Calculated properties

- Ta$_4$GaB [P4/mcc], (110)-oriented surface, 8.5 Å thick film: HSE06 (remark: doubtful: it includes the strain energy of another functional's geometry) surface energy 3.05 J/m²
- indium orthoniobate (InNbO$_4$) [C2/m], (001)-oriented surface, 13.3 Å thick film: HSE06 surface energy 0.89 J/m²
- YScSi [I4/mmm], (001) surface, 7.6 Å film: AM05 (remark: doubtful: it includes the strain energy of another functional's geometry) surface energy 1.07 J/m²
- ordered Mg$_{0.2}$Cd$_{0.8}$O [I$\bar{4}$], (100)-oriented surface, 7.8 Å thick film: SevenNet-l3i5 (machine-learned potential) surface energy 1.35 J/m²
- Tl$_2$SeBr$_6$ [I4/m], (101)-oriented surface, 5.9 Å thick film: r2SCAN surface energy 0.07 J/m²
- Zr$_2$TiVN$_4$ [R3m], (11$\bar{2}$0)-oriented surface, 4.6 Å thick film: r2SCAN surface energy 2.68 J/m²
- Ir$_3$Zn [I4/mmm], (100)-oriented surface, 9.6 Å thick film: vdW-DF (remark: doubtful: it includes the strain energy of another functional's geometry) surface energy 2.47 J/m²
- HfNb2B4 [Immm], (010) surface, 8.3 Å film: HSE06 (remark: doubtful: it includes the strain energy of another functional's geometry) surface energy 4.29 J/m²
- protactinium(IV) chloride (PaCl$_4$) [I4$_1$/amd], (001)-oriented surface, 11.2 Å thick film: r2SCAN (remark: doubtful: it includes the strain energy of another functional's geometry) surface energy 0.24 J/m²
- Zr$_4$CoPd [P4/mcc], (101)-oriented surface, 6.2 Å thick film: LDA (remark: doubtful: it includes the strain energy of another functional's geometry) surface energy 2.14 J/m²
- ordered MnAs$_{0.5}$Sb$_{0.5}$ [P$\bar{6}$m2], (11$\bar{2}$0)-oriented surface, 7.5 Å thick film: HSE06 (remark: doubtful: it includes the strain energy of another functional's geometry) surface energy 0.77 J/m²
- Au$_4$Al$_3$ [I4/mmm], (110)-oriented surface, 12.2 Å thick film: EAM (force field) surface energy 0.91 J/m²
- TlHfSe$_2$Cl [P2$_1$/m], (001)-oriented surface, 8.5 Å thick film: HSE06 surface energy 0.06 J/m²
- Rh$_3$PtAl$_4$ [P4/mmm], (110)-oriented surface, 6.2 Å thick film: HSE06 (remark: doubtful: it includes the strain energy of another functional's geometry) surface energy 1.91 J/m²
- vacancy-ordered double perovskite cesium hexabromotellurate(IV) [Fm$\bar{3}$m], (111)-oriented surface, 6.3 Å thick film: r2SCAN surface energy 0.08 J/m²
- Pd2AuSi4 [R-3m], (11-20) surface, 9.7 Å film: r2SCAN surface energy 0.88 J/m²